PET-MAD-S 1.6 (machine-learned potential) gives RbIF6 (#166) an elastic constant C44 of 3.11 GPa, a Poisson's ratio (Hill average) of 0.334, a longitudinal speed of sound in a polycrystal of 2.369 km/s, a transverse speed of sound in a polycrystal of 1.184 km/s and an elastic Debye temperature of 149.7 K.
SevenNet-l3i5 (machine-learned potential) predicts that TaNbPt (#129) has an elastic constant C44 of 47.69 GPa, a Poisson's ratio (Hill average) of 0.396, a longitudinal speed of sound in a polycrystal of 4.080 km/s, a transverse speed of sound in a polycrystal of 1.692 km/s and an elastic Debye temperature of 219.3 K.
EAM (force field) gives Ni2Cu5 (#166) an elastic constant C44 of 50.56 GPa, a Poisson's ratio (Hill average) of 0.310, a longitudinal speed of sound in a polycrystal of 4.963 km/s, a transverse speed of sound in a polycrystal of 2.604 km/s and an elastic Debye temperature of 383.6 K.
SevenNet-0 (machine-learned potential) predicts that Ti4FeRh (#123) has an elastic constant C44 of 32.72 GPa, a Poisson's ratio (Hill average) of 0.405, a longitudinal speed of sound in a polycrystal of 5.647 km/s, a transverse speed of sound in a polycrystal of 2.261 km/s and an elastic Debye temperature of 309.4 K.
MEAM (force field) predicts that Mn4Co3Fe (#123) has an elastic constant C44 of 93.48 GPa, a Poisson's ratio (Hill average) of 0.391, a longitudinal speed of sound in a polycrystal of 5.261 km/s, a transverse speed of sound in a polycrystal of 2.230 km/s and an elastic Debye temperature of 332.3 K.
MACE-MPA-0 (machine-learned potential) gives Ag3In2Sn3 (R-3m) an elastic constant C44 of 15.04 GPa, a Poisson's ratio (Hill average) of 0.411, a longitudinal speed of sound in a polycrystal of 2.748 km/s, a transverse speed of sound in a polycrystal of 1.067 km/s and an elastic Debye temperature of 125.2 K.
PET-OMat-S (machine-learned potential) predicts that TiWAl10 (#149) has an elastic constant C44 of 92.33 GPa, a Poisson's ratio (Hill average) of 0.210, a longitudinal speed of sound in a polycrystal of 6.874 km/s, a transverse speed of sound in a polycrystal of 4.166 km/s and an elastic Debye temperature of 546.4 K.
PET-OMAD-S+D3(BJ) (machine-learned potential) predicts that MgCd3Zn2Te6 (#156) has an elastic constant C44 of 11.49 GPa, a Poisson's ratio (Hill average) of 0.361, a longitudinal speed of sound in a polycrystal of 3.373 km/s, a transverse speed of sound in a polycrystal of 1.573 km/s and an elastic Debye temperature of 168.3 K.
PET-OMat-S (machine-learned potential) predicts that sodium chromium disulfide (#164) (in the unit cell of NaRhS2) has an elastic constant C44 of 30.26 GPa, a Poisson's ratio (Hill average) of 0.248, a longitudinal speed of sound in a polycrystal of 5.878 km/s, a transverse speed of sound in a polycrystal of 3.405 km/s and an elastic Debye temperature of 427.7 K.
SevenNet-0+D3(BJ) (machine-learned potential) gives Mg2InSbO6 (#146) an elastic constant C44 of 69.91 GPa, a Poisson's ratio (Hill average) of 0.300, a longitudinal speed of sound in a polycrystal of 6.689 km/s, a transverse speed of sound in a polycrystal of 3.578 km/s and an elastic Debye temperature of 528.6 K.
SevenNet-l3i5 (machine-learned potential) predicts that Ag2ScAlO4 (R-3m) has an elastic constant C44 of 13.76 GPa and a Poisson's ratio (Hill average) of 0.365.
r²SCAN+rVV10 predicts that Ca2MnI6 (#148) has an elastic constant C44 of 5.44 GPa, a largest spin moment on one atom of 4.492 μB and a Poisson's ratio (Hill average) of 0.262.
PET-OMat-S (machine-learned potential) predicts that AuInS2 (#84) has an elastic constant C44 of 2.86 GPa, a Poisson's ratio (Hill average) of 0.219, a longitudinal speed of sound in a polycrystal of 1.535 km/s, a transverse speed of sound in a polycrystal of 0.921 km/s and an elastic Debye temperature of 93.04 K.
MACE-MPA-0 (machine-learned potential) predicts that Ti2TaMo (#123) has an elastic constant C44 of 34.58 GPa, a Poisson's ratio (Hill average) of 0.402, a longitudinal speed of sound in a polycrystal of 4.397 km/s, a transverse speed of sound in a polycrystal of 1.780 km/s and an elastic Debye temperature of 234.6 K.
PET-OMAD-S (machine-learned potential) predicts that CsSbSeTe (#160) has an elastic constant C44 of 19.64 GPa, a Poisson's ratio (Hill average) of 0.287, a longitudinal speed of sound in a polycrystal of 3.048 km/s, a transverse speed of sound in a polycrystal of 1.665 km/s and an elastic Debye temperature of 169.2 K.
CHGNet 0.3.0 (machine-learned potential) gives Ba3MnBi2O9 (#164) an elastic constant C44 of 40.38 GPa, a Poisson's ratio (Hill average) of 0.330, a longitudinal speed of sound in a polycrystal of 4.673 km/s, a transverse speed of sound in a polycrystal of 2.356 km/s and an elastic Debye temperature of 314.2 K.
MACE-MPA-0 (machine-learned potential) predicts that Ca3NiVO6 (#167) has an elastic constant C44 of 44.23 GPa, a Poisson's ratio (Hill average) of 0.292, a longitudinal speed of sound in a polycrystal of 7.055 km/s, a transverse speed of sound in a polycrystal of 3.826 km/s and an elastic Debye temperature of 553.1 K.
PET-OMat-S (machine-learned potential) predicts that Ag8Al (#139) has an elastic constant C44 of 35.52 GPa, a Poisson's ratio (Hill average) of 0.384, a longitudinal speed of sound in a polycrystal of 3.553 km/s, a transverse speed of sound in a polycrystal of 1.542 km/s and an elastic Debye temperature of 199.7 K.
PET-MAD-S 1.6 (machine-learned potential) predicts that Mg4AgAl3 (P4/mmm) has an elastic constant C44 of 35.27 GPa, a Poisson's ratio (Hill average) of 0.257, a longitudinal speed of sound in a polycrystal of 5.618 km/s, a transverse speed of sound in a polycrystal of 3.213 km/s and an elastic Debye temperature of 400.7 K.
DFT (PBEsol) predicts that AuCd2InSe4 (#121) has an elastic constant C44 of 14.64 GPa, a Poisson's ratio (Hill average) of 0.392, a longitudinal speed of sound in a polycrystal of 3.383 km/s, a transverse speed of sound in a polycrystal of 1.424 km/s and an elastic Debye temperature of 158.4 K.
PET-OMat-S (machine-learned potential) gives CuIn4AlTe8 (#111) an elastic constant C44 of 19.32 GPa, a Poisson's ratio (Hill average) of 0.256, a longitudinal speed of sound in a polycrystal of 2.788 km/s, a transverse speed of sound in a polycrystal of 1.596 km/s and an elastic Debye temperature of 160.9 K.
GAM gives Ga2AlAs2Bi (#156) (in the unit cell of Ga2AlAs2Sb) an elastic constant C44 of 23.79 GPa, a Poisson's ratio (Hill average) of 0.279, a longitudinal speed of sound in a polycrystal of 4.087 km/s, a transverse speed of sound in a polycrystal of 2.262 km/s and an elastic Debye temperature of 250.7 K.
CHGNet 0.3.0 (machine-learned potential) gives NiGaPb2O6 (R3) an elastic constant C44 of 34.69 GPa, a Poisson's ratio (Hill average) of 0.340, a longitudinal speed of sound in a polycrystal of 3.886 km/s, a transverse speed of sound in a polycrystal of 1.912 km/s and an elastic Debye temperature of 276.6 K.
MACE-MPA-0 (machine-learned potential) gives In4BP5 (#119) an elastic constant C44 of 33.78 GPa, a Poisson's ratio (Hill average) of 0.330, a Vickers hardness (empirical estimate) of 4.430 GPa, a longitudinal speed of sound in a polycrystal of 5.097 km/s, a transverse speed of sound in a polycrystal of 2.567 km/s and an elastic Debye temperature of 300.0 K.